## CdCo3O24P8 (C2)
r2SCAN+U results
formation energy per atom: -2.24 eV per atom

## ScNbFeRu (P4mm)
r2SCAN results
formation energy per atom: -0.27 eV per atom

## GdCo5P3 (Pnma)
r2SCAN results
formation energy per atom: -0.75 eV per atom

## Sc2ZrRh5Si2 (P4/mbm)
r2SCAN results
formation energy per atom: -1.05 eV per atom

## AcBrS (P2_1/c)
r2SCAN+rVV10 results
formation energy per atom: -2.49 eV per atom

## Ag2Al2Ga4Mg3 (P-3m1)
r2SCAN results
formation energy per atom: -0.08 eV per atom

## BCd2FO3 (Pnma)
r2SCAN results
formation energy per atom: -2.06 eV per atom

## B12H20N2 (Fm-3)
r2SCAN+rVV10 results
formation energy per atom: -0.27 eV per atom